{"compound": "polar orthorhombic ZrO2 (space group 29) with a cation-site Sn fraction of 18.8%", "system": "cell and ions relaxed to zero stress, single Zr26Sn6O64 SQS cell", "method": "DFT-HSE06", "remark": "not checked against measurements", "calculated band gap E_g (counting any defect levels) [eV]": 5.4}
{"compound": "monoclinic Hf0.5Zr0.5O2, space group P21/c", "system": "epitaxially strained to the (101) plane of the polar phase at -2% biaxial strain, in its own lowest-energy orientation, single Hf16Zr16O64 SQS", "method": "r²SCAN+rVV10", "remark": "not checked against measurements; the monoclinic phase is strongly distorted", "calculated band gap E_g [eV]": 4.8}
{"compound": "NaCl-type AlN with 4.17% Zn and 4.17% Zr substitution on the cation sublattice", "system": "cell and ions relaxed to zero stress, single Al44Zn2Zr2N48 SQS cell", "method": "HSE06 on r²SCAN+rVV10 geometries", "remark": "this method missed its lab check", "calculated band gap E_g (counting any defect levels) [eV]": 3.9}
{"compound": "Be-substituted rocksalt MgO (1 Be_Mg per 16-f.u. cell)", "system": "(111) film coherently strained by +2% in plane, Cm space group", "method": "DFT (LDA)", "remark": "not checked against measurements", "calculated band gap E_g [eV]": 4.5}
{"compound": "polar orthorhombic (Pca21) HfO2 with Sc on 6.25% of the cation sites and compensating vacancies on 1.56% of the O sites", "system": "(001) film at -2% biaxial strain, one quasi-random Hf30Sc2O63 cell", "method": "HSE06 on r²SCAN+rVV10 geometries", "remark": "not checked against measurements", "calculated band gap E_g (counting any defect levels) [eV]": 5.0}
{"compound": "bilayer van der Waals heterostructure of ZrS2 on H-MoTe2 in the antiparallel AbA BaC configuration", "system": "stacking sequence read from the bottom up, capital letters denote anions, lattice-matched by strain", "method": "HSE06 on r²SCAN+rVV10 geometries", "remark": "not checked against measurements", "calculated band gap E_g [eV]": 0.2}
{"compound": "orthorhombic antipolar Hf0.5Zr0.5O2 (space group No. 61, Pbca) containing calcium on 3.12% of its cation sites and charge-balancing oxygen vacancies on 1.56% of its O sites", "system": "epitaxially strained to the (001) plane of the polar phase at 0% biaxial strain, in its own lowest-energy orientation, single Zr16Hf15CaO63 SQS", "method": "r²SCAN+rVV10", "remark": "not checked against measurements", "calculated band gap E_g (counting any defect levels) [eV]": 4.3}
{"compound": "zinc blende Al0.75Sc0.25N with Mg on 4.17% of the cation sites and O on 4.17% of the anion sites", "system": "stress-free, one quasi-random Al34Sc12Mg2N46O2 cell", "method": "DFT (LDA)", "remark": "the same calculation in HSE06 missed its lab check", "calculated band gap E_g (counting any defect levels) [eV]": 2.7}
{"compound": "polar orthorhombic (Pca21) HfO2 with Ba on 3.12% of the cation sites and compensating vacancies on 1.56% of the O sites", "system": "clamped to the polar phase's (111) plane at -1% biaxial strain, in its own lowest orientation, one quasi-random Hf31BaO63 cell", "method": "DFT-PBEsol", "remark": "not checked against measurements", "calculated band gap E_g (counting any defect levels) [eV]": 3.9}
{"compound": "180° domain wall on the (31-40) plane in wurtzite ZnO", "system": "IDB* with kinks 3.5 u.c. apart, migration step = shift of the existing kinks, -2% biaxial strain ⊥ c", "method": "HSE06 on r²SCAN+rVV10 geometries", "remark": "not checked against measurements; small changes of the gap are unreliable", "calculated band gap E_g (of a single domain, on the supercell's k-mesh) [eV]": 2.5, "calculated band gap E_g (with the walls, on the supercell's k-mesh) [eV]": 2.5, "ΔE_VBM relative to a single domain [eV]": 0.04, "conduction band minimum relative to that of a single domain [eV]": 0.04}
{"compound": "Mg-Sn co-doped h-BN-like AlN (12.5% Mg, 12.5% Sn of cation sites), constrained to be planar", "system": "cell and ions relaxed to zero stress, single Al36Mg6Sn6N48 SQS cell", "method": "HSE06 on r²SCAN+rVV10 geometries", "remark": "this method missed its lab check", "calculated band gap E_g (counting any defect levels) [eV]": 3.0}
{"compound": "polar orthorhombic (Pca21) ZrO2 with Al on 3.12% of the cation sites, Y on 3.12% of the cation sites and compensating vacancies on 1.56% of the O sites", "system": "stress-free, one quasi-random Zr30AlYO63 cell, uniform polarization reversal through the tetragonal structure", "method": "HSE06 on r²SCAN+rVV10 geometries", "calculated band gap E_g (at the transition state) [eV]": 5.5}